crystal, functional, r(Ni–C) of the reacting bond in the first reactant [angstrom], Ni–C Mayer bond order in the first reactant (reacting bond), Ni Hirshfeld charge (first reactant) [e], length of the reacting H–I bond in the second reactant [angstrom], Mayer bond order in reactant 2 of the H–I bond involved in the reaction
protonolysis reaction Ni(CH2CHCH2)2(g) + HI(g) → Ni(CH2CHCH2)I(g) + CH3CHCH2(g), ωB97X-D3(BJ), 1.97, 1.75, 0.10, 1.61, 0.99